Calculated properties

Calculations on the reaction CH₃CHC(O)CCHCHC* + O* → CH₃CC(O)CCHCHC* + OH* on the Ir(111) surface with optB88-vdW//rev-vdW-DF2 (remark: the same calculation in rev-vdW-DF2 missed its lab check) yield an activation barrier from the separately adsorbed reactants of 1.35 eV.
With rev-vdW-DF2, we obtain for the reaction Ru(acac)3* + H* → Ru(acac)2* + Hacac* on Ru(10-15) (Hacac: acetylacetone (enol), acac: acetylacetonate) (remark: this method missed its lab check; a lower path, on which other bonds change too, may exist; the barrier may be far too high, as the path may not begin at the reactant's lowest pose; only an estimate, as no saddle converged) an activation barrier from the separately adsorbed reactants of 1.84 eV.
Calculations on the reaction SiCH₃* + H* → CH₄* + Si* on Si-terminated CoSi₂(111) with RPBE//rev-vdW-DF2 yield an activation barrier from the separately adsorbed reactants of 2.37 eV.
With rev-vdW-DF2, we obtain for the surface reaction MoF₅_ads + Si_ads → MoF₄_ads + SiF_ads on Si-terminated Mo₃Si(110) (remark: this method missed its lab check; the path may rise further; only an estimate, as no saddle converged) an activation barrier from the separately adsorbed reactants of 0.84 eV.
With optB88-vdW//rev-vdW-DF2, we obtain for the reaction CH3C(O)O* + O* → CH2C(O)O* + OH* on Rh(211) (remark: the same calculation in rev-vdW-DF2 missed its lab check) an activation barrier from the separately adsorbed reactants of 1.60 eV.
With RPBE//rev-vdW-DF2, we obtain for the reaction CH₃N(CH₂)CH₂* + O* → CH₃N(CH)CH₂* + OH* on the Mo(110) surface an activation barrier from the separately adsorbed reactants of 1.38 eV.
Calculations on the reaction Al(N(CH3)2)2* + RhF6* → Al(N(CH3)2)2F* + RhF5* on Al/Rh-terminated RhAl(110) with optB88-vdW//rev-vdW-DF2 (remark: the same calculation in rev-vdW-DF2 missed its lab check; the path may rise further; a lower minimum lies just before the saddle; only an estimate, as no saddle converged; further bonds break past the saddle; the top lies below the separated reactants or products) yield an activation barrier from the separately adsorbed reactants of -0.47 eV.
Calculations on the reaction between adsorbed NH₃ and adsorbed Br giving adsorbed NH₂ and adsorbed HBr on Si-terminated C49-TiSi₂(021) (indexed with a < c < b) with optB88-vdW//rev-vdW-DF2 (remark: the same calculation in rev-vdW-DF2 missed its lab check) yield an activation barrier from the separately adsorbed reactants of 1.11 eV.
With rev-vdW-DF2, we obtain for the reaction SiF* + H* → HF* + Si* on W(110) (remark: this method missed its lab check; a lower path, on which other bonds change too, may exist) an activation barrier from the separately adsorbed reactants of 2.57 eV.
With optB88-vdW//rev-vdW-DF2, we obtain for Al(CH₃)₃* + TaI₅* -> Al(CH₃)₃I* + TaI₄* on Al-terminated Al₃Ta (110) (remark: the same calculation in rev-vdW-DF2 missed its lab check; only an estimate, as no saddle converged; further bonds break past the saddle) an activation barrier from the separately adsorbed reactants of 0.41 eV.
Calculations on the reaction PtF6* + Si* → PtF5* + SiF* on Si-terminated PtSi(011) (axes b < a < c) with optB88-vdW//rev-vdW-DF2 (remark: the same calculation in rev-vdW-DF2 missed its lab check; the surface itself rearranges; DFT didn't follow the whole path) yield an activation barrier from the separately adsorbed reactants of 0.66 eV.
With r2SCAN+rVV10//rev-vdW-DF2, we obtain for the step Al(C₂H₅)₃I* + Cu* → Al(C₂H₅)₂I* + Cu(C₂H₅)* on the Al-terminated (001) facet of the θ phase of CuAl₂ (remark: the same calculation in rev-vdW-DF2 missed its lab check; the surface itself rearranges; the saddle is only one stage's, and another may be higher; DFT didn't follow the whole path; further bonds break past the saddle) an activation barrier from the separately adsorbed reactants of 0.87 eV.